First-principles data

- α-Al₂O₃ with a fluorinated (0001) facet carrying bridging fluorine at an areal density of 15.3 nm⁻², O atom (bonded to F and 2 Al of the surface) of reacted atomic O (turned into FO (with F from the slab, on Al)), surface concentration Γ = 0.73 nm⁻²: r2SCAN ΔSCF on r2SCAN+rVV10 geometries (remark: its lab check passed, but had no case like this; other products may be lower) O 1s initial-state shift vs. the substrate line 2.01 eV
- amorphous SiO2 with 4.1 Si-CH3 per nm², O atom (in O2; bonded to O, and to C of the surface) of reacted O3 (split into CH3O (with CH3 from the slab, with no bond to the surface) and O2 (on C and Si)), coverage 0.69 per nm²: r2SCAN ΔSCF on r2SCAN+rVV10 geometries (remark: its lab check passed, but had no case like this; one small patch, and a learned potential made the glass; other products may be lower) O 1s initial-state shift vs. the substrate line 1.56 eV